First-principles data

Formula	Space group	Case	Functional	Remark	Result
amorphous InGaZnO_x (In/Ga/Zn molar ratio 1/1/2)	-	O atom (bonded to 2 Ga and 1 Zn; 3.61 Å from the defect) at an O vacancy (charge +2; the missing O was bonded to 1 In and 2 Ga; nearest metals Ga at 1.8 Å, In at 2.4 Å, Ga at 2.7 Å, Ga at 3.2 Å and In at 3.6 Å)	DFT (r2SCAN)	such values missed their lab check; a learned potential made the glass	¹⁷O quadrupolar coupling constant C_Q 5.67 MHz; EFG tensor asymmetry 0.57
hexagonal lanthana	-	Sc substitutional on La (Sc_La), charge -1, spin 1/2, about Cs symmetry, nucleus: La with 7 O at 2.33 to 2.77 Å, 6.73 Å from the atom with the most spin, mean of 2 alike	r2SCAN on HSE06 geometries	hardly checked against measurements for such a metal; the cell is far too small for this state; the orbital term is left out, and may be large; the isotropic part lacks core polarization	A_iso(¹³⁹La) 12.7 MHz; axial component T of the ¹³⁹La A-tensor (A∥ = a_iso + 2T) -0.29 MHz
Zn_Hf near the a-HfO2/a-InGa3Zn2O8 interface	-	0.9 Å into the amorphous HfO2 from interface 2, at a site bonded to 6 O, Fermi level at the VBM of amorphous InGa3Zn2O8, against hcp Zn and hcp Hf	DFT (r2SCAN)	one site in one model; not checked against measurements	defect formation energy E_f for q = 0 8.62 eV; defect formation energy E_f for q = -1 9.40 eV; defect formation energy E_f for q = -2 10.05 eV
bare Pd(111)	-	O atom (bonded to H and C; donating an H bond to O) of intact adsorbed acetylacetone (enol), coverage 0.95 per nm²	PBEsol ΔSCF on r2SCAN+rVV10 geometries	not checked against measurements	core-level O 1s binding-energy shift (relative to O bonded to H and C in gaseous Hacac, after adding the adsorbate-free surface's work function) -1.19 eV
Si(100)-2×1 surface saturated with H–Si–Si–OH dimers, all oriented the same way within a row	-	C atom (in C10H10Ni; bonded to H and 2 C, and to Si of the surface; one of 2 alike) of reacted NiCp2 (inserted into a surface Si-Si bond), coverage 0.85 per nm²	r2SCAN ΔSCF on r2SCAN+rVV10 geometries	not checked against measurements; the surface is metastable, as it has a lower form; other products may be lower	XPS chemical shift of C 1s vs. C bonded to 4 H in CH4(g) -2.16 eV; C 1s CLS in the initial-state approximation, relative to C bonded to 4 H in an isolated CH4 molecule 1.18 eV; C 1s BE shift due to final-state effects, referenced to C with 4 bonded H neighbors in CH4 vapor -3.34 eV
Ta(110) surface carrying 1.1 adsorbed chlorine atoms per nm², with no termination before adsorption	-	0.92 nm² cell	r2SCAN+rVV10	-	avg. Bader partial charge prior to modification, surface Ta binding 1 added Cl -0.12 e; q_Ta from Bader analysis, averaged over surface Ta with 1 bonded added Cl, after modification 0.09 e; mean Ta–Ta back-bond length before modification, for back bonds that stay intact, surface Ta bonded to 1 of the added Cl 2.825 Å; average backbond length to Ta after the modification for surface Ta bound to 1 of the added Cl (intact backbonds only) 2.853 Å
perovskite KTaO3	-	(110) film at -2% biaxial strain, space group Cmmm	r2SCAN+rVV10	not checked against measurements	energy of the strained cell relative to the stress-free cell 71.9 meV per formula unit; average in-plane normal stress (positive in tension) -9.4 GPa
β-Si3N4(0001) with respective NH2 and NH surface densities of 6.0 and 6.0 nm⁻²	-	reaction N-Zr(NH2)(NMe2)2* + NH3 → N-Zr(NH2)2(NMe2)* + HNMe2 (co-reactant's ligand exchange; following N-H* + Zr(NMe2)4 → N-Zr(NMe2)3* + HNMe2 and then N-Zr(NMe2)3* + NH3 → N-Zr(NH2)(NMe2)2* + HNMe2; the grafted Zr is bonded to one NH and one NH2 of the surface), 1.50 nm² cell	transition-state theory on rev-vdW-DF2//r2SCAN+rVV10	r2SCAN+rVV10 missed its lab check on barriers; the products lie above the transition state	decadic logarithm of the unimolecular rate constant (s⁻¹) for reaction of the adsorbed complex at 300 °C 7.2; decadic logarithm of the unimolecular rate constant (s⁻¹) for reaction of the adsorbed complex at 400 °C 8.1
alpha-aluminum oxide	R-3c, no. 167	C substitutional on O (C_O), net spin 0 μB at charge +2 and 1 μB at charge +1	DFT (r2SCAN)	it has rearranged away from the named sites; a lower electronic state was found; one charge is never the lowest (negative U); such values missed their lab check	reorganization energy in charge state +2, from the optimized geometry of charge state +1 1.96 eV; SHR in charge state +2, from the geometry of charge state +1 29; ħΩ (charge +2, +2/+1 configuration coordinate) 62 meV; reorganization energy in charge state +1, from the optimized geometry of charge state +2 4.29 eV; SHR in charge state +1, from the geometry of charge state +2 77; ħΩ (charge +1, +2/+1 configuration coordinate) 53 meV
a-InGaZnO4 surface, OH coverage 6.9 nm⁻²	-	reaction O-H* + Ta(NMe2)5 → O-Ta(NMe2)4* + HNMe2 (first ligand exchange), 1.16 nm² cell	RPBE//r2SCAN+rVV10	not checked against measurements; one patch of a glass that a learned potential made	energy of adsorption before reaction, with negative values for bound states 1.09 eV
rutile SnO2	P42/mnm	P on O's site, charge +3, P relaxed off the site, like an interstitial beside a vacancy, no free-carrier scattering, 1e20 defects/cm³, averaged over directions	r2SCAN + T-matrix and Boltzmann transport	this method missed its lab check on dopants that give free carriers; the defect's scattering is probably a little low	lattice thermal conductivity κL at 300 K including only the force-constant perturbation of the defect 20.7 W/(m·K)
gaseous GeCl2(NHMe2)	-	name: dichloro(dimethylamine)germanium	binary-encounter-Bethe (BEB) theory on G0W0 levels//ωB97X-D3(BJ)	not checked against measurements	total electron impact ionisation cross-section at 10 eV 0.188 Å²; total electron impact ionisation cross-section at 12 eV 1.11 Å²; total electron impact ionisation cross-section at 15 eV 3.65 Å²; total electron impact ionisation cross-section at 20 eV 8.13 Å²; total electron impact ionisation cross-section at 30 eV 14.3 Å²; total electron impact ionisation cross-section at 50 eV 18.9 Å²
alpha-quartz silica	-	Ge–Zr defect pair (Ge_Si–Zr_Si), net spin 0 μB at charge 0 and 1 μB at charge -1	DD-r2SCAN	the same atoms are lower as another defect; the pair isn't bound at some charges; one vibration describes it poorly; the carrier changes its orbital on the way; from an extrapolated curve; such barriers missed their lab check, and real ones can be far lower	Marcus electron-capture barrier, q = 0 0.20 eV; Marcus barrier for hole capture in charge state -1 1.79 eV
amorphous InGaZnO_x (In/Ga/Zn molar ratio 3/2/1)	-	O atom (bonded to 3 In; 2.99 Å from the defect) at an O vacancy (charge +2; the missing O was bonded to 4 In; nearest metals In at 2.3 Å, In at 2.5 Å, In at 2.6 Å, In at 2.9 Å and In at 3.2 Å)	LAK on r2SCAN geometries	such values missed their lab check; a learned potential made the glass; the sign means little, as η is near 1	¹⁷O quadrupolar coupling constant C_Q 4.60 MHz
cubic RuAl (ruthenium aluminide)	Pm-3m, no. 221	Sb randomly substituted for Al, 25.0 per 100 lattice sites, or 50% of the Al sites	DFT (PBEsol)	-	N(EF) 0.17 states/(eV atom)
hydroxylated HfO2 (monoclinic) (-111), 2.3 terminal + 2.3 bridging OH/nm^2	-	reaction O-Ta(NtBu)(NEt2)2* + H2O → O-Ta(NtBu)(NEt2)(OH)* + HNEt2 (co-reactant's ligand exchange; following O-H* + Ta(NtBu)(NEt2)3 → O-Ta(NtBu)(NEt2)2* + HNEt2; the grafted Ta is bonded to two O of the surface), 1.31 nm² cell	ωB97M-V//r2SCAN+rVV10	not checked against measurements	energy of adsorption before reaction, with negative values for bound states -1.26 eV; energy change on going from the separated reactants to the separated products -0.71 eV; reaction energy for the lowest-energy site found, between separated reactants and separated products -0.90 eV; reaction energy ΔE, separated reactants → adsorbed products (before desorption) -1.15 eV; desorption energy of the gaseous product 0.45 eV
wurtzite gallium nitride	-	Be–Mn defect pair (Be_Ga–Mn_Ga), in its lowest form at each charge	DD-r2SCAN	its two charges lie on unlike sites or axes; not checked against measurements	(-/0) acceptor level above the valence band 1.54 eV; pressure coefficient of the (0/-1) charge transition level with respect to the valence band edge 13 meV/GPa; d[EC − ε(0/-1)]/dP 24 meV/GPa
Co_3 on clean α-MoO3(010)	-	lowest form found, unreacted with the surface	r2SCAN+rVV10	this method missed its lab check; may include a change of the surface itself; an atom lies within the surface; the reference is hcp Co, though this method puts fcc lower	formation energy per metal atom (reference: bulk metal) 1.01 eV
hydrogen-terminated 4H-SiC(11-20) surface	-	reaction Al(CH3)3(g) + H* → Al(CH3)2* + CH4(g) (exchange with a surface group; the two bonds swap partners) at a surface Si atom, 1.07 nm² cell	transition-state theory on rev-vdW-DF2//r2SCAN+rVV10	not checked against measurements	log10 reaction rate (s⁻¹ per free site, from the gas, 1 Torr, 1100 °C) -2.7; log10 reaction rate (s⁻¹ per free site, from the gas, 1 Torr, 1350 °C) -2.0; log10 reaction rate (s⁻¹ per free site, from the gas, 1 Torr, 1600 °C) -1.5; decadic logarithm of the unimolecular rate constant (s⁻¹) for reaction of the adsorbed complex at 1100 °C 6.6; decadic logarithm of the unimolecular rate constant (s⁻¹) for reaction of the adsorbed complex at 1350 °C 7.5; decadic logarithm of the unimolecular rate constant (s⁻¹) for reaction of the adsorbed complex at 1600 °C 8.2
Pt(NH2OH)2(H2O)2²⁺ (aq)	-	square planar, singlet, ligand bound by 2 amine N, protonated at O on N ×2; ligand, in any protonation state: hydroxylamine	ωB97M-V/SMD//B3LYP-D4 with no outer waters	-	E_HOMO -10.128 eV; E(LUMO) (may correspond to a diffuse state) 0.492 eV; continuum-model energy of solvation -915.7 kJ/mol; μ about the COM 5.62 D
PF3 adsorbed on Al-terminated Ni2Al3(10-11)	-	-	RPBE//rev-vdW-DF2	the same calculation in rev-vdW-DF2 missed its lab check on binding energies; an adsorbate has partly split; some starts fell apart, so it may be short-lived	Gibbs adsorption energy within the harmonic approximation at 200 °C and 10 Pa 0.01 eV; Gibbs adsorption energy within the harmonic approximation at 300 °C and 10 Pa 0.26 eV; Gibbs adsorption energy within the harmonic approximation at 400 °C and 10 Pa 0.49 eV
gaseous SiF(NH3)	-	name: amminefluorosilicon	binary-encounter-Bethe (BEB) theory on G0W0 levels//ωB97X-D3(BJ)	not checked against measurements	total electron impact ionisation cross-section at 8 eV 0.574 Å²; total electron impact ionisation cross-section at 10 eV 1.16 Å²; total electron impact ionisation cross-section at 12 eV 1.87 Å²; total electron impact ionisation cross-section at 15 eV 2.77 Å²; total electron impact ionisation cross-section at 20 eV 4.29 Å²; total electron impact ionisation cross-section at 30 eV 6.50 Å²
cubic Al (aluminum)	Fm-3m, no. 225	vacancy-trapped iodine, vacancies in equilibrium, under 1 bar of I2, if no compound forms	r2SCAN+rVV10 on rescaled r2SCAN geometries	not checked against measurements	log10 of the iodine solubility (atoms per host atom) at 100 °C -45.6; log10 of the iodine solubility (atoms per host atom) at 400 °C -27.3; log10 of the iodine solubility (atoms per host atom) at 800 °C -18.7
interstitial H near the Si(111)/SiO2 interface	-	0.1 Å into the amorphous SiO2 from interface 1, bonded to 2 Si at charge +1, bonded to 1 Si at charge -1	hybrid DFT (HSE06)	one site in one model; a metastable level; this method missed its lab check	(0/-1) charge transition level above the VBM of amorphous SiO2 4.21 eV; Ec − E(0/-1), amorphous SiO2 3.26 eV
clean Ru(0001)	-	band of the antisymmetric C-H stretch of CH3 bonded to three Ru (one mode per cell) at the reacting site after the step AlMe2(OiPr) → AlMe(OiPr)* + Me*, 1.0 nm² cell	rev-vdW-DF2	the product may have lower forms	⟨d⟩ of the stretching bonds 1.123 Å
the reaction SiH3N(CH3)2* → N(CH3)2* + SiH3* on Si-terminated Mo3Si(110) precovered with 17.7 Mo per nm²	-	1.35 nm² cell	rev-vdW-DF2	this method missed its lab check on clean surfaces' barriers; it may split as it lands; further bonds break past the saddle	activation energy (Ea) relative to the adsorbed reactant state 0.17 eV
Zn2SnO4 (P4122) with Ti on 12.5% of the Sn sites (1.5×10²¹ cm⁻³)	-	periodic array of neutral dopants, at the undoped r2SCAN lattice, no spin-orbit coupling	LAK on r2SCAN geometries	not checked against measurements	number of free charge carriers in the host bands per impurity atom 0.00
HfZrO4 (HZO)	Pc, no. 7	N–Sr defect pair (N_O–Sr_Hf), polar orthorhombic phase, Hf and Zr in alternate (001) planes, charge 0, spin 1/2, on the O site with 2 Hf and 1 Zr at a mean 2.11 Å, about C1 symmetry, nucleus: Hf with 7 O at 1.99 to 2.64 Å and 1 N at 2.17 Å, 2.17 Å from the atom with the most spin	DD-PBE0 on HSE06 geometries	the isotropic part lacks core polarization	Hf-177 isotropic HFCC -14.7 MHz; ¹⁷⁷Hf dipolar HFC A_dip (A∥ = A_iso + 2A_dip) 0.90 MHz
a-GeSe2	-	one CO2 molecule, at one cell's bottleneck, centred 2.13 Å from the nearest atom of the undisturbed glass, closest contact O to Se 2.97 Å	r2SCAN+rVV10	not checked against measurements; a learned potential made the glass	percolation barrier for permeation through the glass, measured from the free gas 0.28 eV; activation energy for diffusion, from the most stable site to the top of the easiest path through the glass 0.76 eV; ZPE correction to the permeation barrier 0.02 eV
wurtzite aluminum nitride	P63mc, no. 186	B–N defect pair (B_Al–N_i), charge +2, spin 1/2, about Cs symmetry, nucleus: N with 1 N at 1.40 Å and 3 Al at 1.90 to 2.09 Å, 1.4 Å from the atom with the most spin	hybrid DFT (HSE06)	-	¹⁴N HFC principal value Aii (lowest in magnitude) -5.85 MHz; ¹⁴N principal hyperfine coupling constant (middle by magnitude) -6.38 MHz; largest-magnitude principal component of the nitrogen-14 hyperfine interaction 18.1 MHz; part of the ¹⁴N hyperfine constant a_iso due to core-electron spin polarization -6.82 MHz
zincite (zinc oxide)	-	As substitutional on O (As_O), net spin 1 μB at charge +4 and 0 μB at charge +3	DFT (r2SCAN)	it has rearranged away from the named sites; one charge is never the lowest (negative U); the same atoms are lower as another defect; an unsure charge correction; one charge would lose its carrier to a band; from an extrapolated curve; such barriers missed their lab check, and real ones can be far lower	height of the crossing point above the initial-state minimum in the configuration coordinate diagram, electron capture at q = +4 0.16 eV; Marcus electron-capture barrier, q = +4 0.21 eV; Marcus barrier for hole capture in charge state +3 0.41 eV
cubic PtAl2 (platinum dialuminide)	Fm-3m, no. 225	free-standing (100) nanofilm (thickness 0.49 nm), 3 atomic layers, both faces Al-terminated, 300 K, current along [001]	DFT (r2SCAN)	not checked against measurements	Sharvin conductance per unit width 4.63 G₀/nm; ballistic conductance per unit cross-sectional area 0.730 ×10¹⁵ S/m²; conductance per unit cross section relative to bulk in the ballistic limit 0.793; fraction of bulk conductivity at the same constant scattering time 0.732